formula, symmetry, case, functional, remark, result
wurtzite AlN, P63mc, "vacancy of N next to interstitial H, charge -1, spin 1/2, about C1 symmetry, nucleus: N with 4 Al at 1.85 to 1.94 Å, 4.85 Å from the atom with the most spin", DFT-HSE06, -, net p spin on the atom (in its PAW sphere) 0.018 electrons
Te lattice diffusion in face-centred cubic Ag, -, -, RPBE, the same calculation in r2SCAN missed its lab check, energy of the substitutional Te above the most stable state of Te there 0.00 eV; energy of the pair of substitutional Te and a vacancy on Ag sites above the most stable state of Te there 0.41 eV
hafnium orthosilicate, I41/amd, O-site H, r2SCAN with HSE06 band edges, the carriers may be the host's own; the host's gap may be too narrow; the carriers probably lie mostly on the host's atoms; this method missed its lab check, transition level above valence band (+1/-1) 5.54 eV; transition level below conduction band (+1/-1) 1.70 eV
copper, Fm-3m, Fe_Cu at the (111) intrinsic stacking fault, RPBE on r2SCAN geometries, not checked against measurements, "segregation energy (on the site nearest the fault plane, negative if bound) 0.047 eV; segregation energy (on the lowest site near the fault, negative if bound) -0.002 eV"
Al3Sc, Pm-3m, "Ta migration by the vacancy mechanism, on Al's site, paired with a vacancy of Al", DFT-r2SCAN, -, Bader charge of Ta (in the lowest state) -0.72 e; magnetic moment of Ta (in the lowest state) 0.0 μB; relaxation volume (in the lowest state) 6.1 Å³; shortest Ta-Al distance (in the lowest state) 2.81 Å; shortest Ta-Sc distance (in the lowest state) 2.92 Å
wurtzite cadmium selenide, -, Cd-site Sb, r2SCAN+rVV10 with HSE06 band edges, a further charge may be stable; a charge may not be stable, highest stable charge 2 e
"Cl-covered monoclinic HfO2(-111), 9.2 Cl atoms/nm²", -, "reaction Hf* + 4 Cl* + 3 HNMe2(g) → Hf vacancy + HfCl(NMe2)3(g) + 3 HCl(g) at a top Hf atom (originally bonded to 4 O and 3 Cl), 1.31 nm² slab cell", ωB97M-V//r2SCAN+rVV10, r2SCAN+rVV10 missed its lab check on which materials etch; includes the strain of a crowded layer; may include a rearrangement of the surface, overall reaction energy per atom removed 4.41 eV
gaseous CH2CN, -, name: cyanomethyl radical, ωB97X-D3(BJ), -, C-H bond length 1.081 Å; C-C distance 1.386 Å; C-N bond length 1.163 Å
4H-silicon carbide, -, "W interstitial defect, spin-polarized, total moment 0 μB at charge state +2 and 1 μB at charge state +1", DFT-r2SCAN, such energies were too low in their lab check, vertical emission energy if radiative (electron capture at charge +2) 1.32 eV; vertical photoionization energy (electron release from charge +1) 2.17 eV; vertical emission energy if radiative (hole capture at charge +1) 0.44 eV; vertical photoionization energy (hole release from charge +2) 1.29 eV
"polar orthorhombic (Pca21) HfO2 with Zr on 25% of the cation sites, with the dopants filling adjacent cation planes in turn, normal to the polar phase's b axis", -, "stress-free, Hf24Zr8O64 cell, uniform polarization reversal with the polar and spacer layers swapping roles", DFT-r2SCAN, not checked against measurements, "energy of the reversed state relative to the start, with the dopants left in place 0.0 meV per formula unit; spontaneous polarization (half the charge switched along c) 52.1 μC/cm²"
H_i near the a-HfO2/a-Al2O3 interface, -, "d = 0.8 Å from interface 2 into a-Al2O3, bonding: 1 O (q = +1), 2 Hf (q = -1)", HISS, one site in one model; not converged with the cell's size; its depth differs with its charge; the same calculation in HSE06 missed its lab check, transition level above valence band of amorphous HfO2 (+1/-1) 3.92 eV
OH-terminated α-cristobalite SiO2(101) with 4.9 single Si-OH groups per nm², -, "band of the bend of OH bonded to Si (mixed with the Si-O stretch of OH bonded to Si; 3 modes per cell) at the reacting site after the step O-H* + HfBr4 → O-HfBr3* + HBr, 1.6 nm² per periodic cell", rev-vdW-DF2, "such values missed their lab check in r2SCAN+rVV10; the product may have lower forms; less sure, as it couples to atoms that were held", harmonic wavenumber (intensity-weighted mean) 856 cm-1